Calculated properties

r2SCAN run on tetragonal HgPdF4 (I4/mcm) finished: average volume per atom = 13.8 Å³ per atom
r²SCANh run on Tl2P2S6 (Immm) finished: total magnetic moment per atom = 0.00 μB per atom
r²SCAN+rVV10 run on rhombohedral Ca2AuAs (R-3m) finished: average volume per atom = 26.9 Å³ per atom
r²SCAN+rVV10 run on LiScTe2 (P-3m1) finished: E_f = -1.39 eV/atom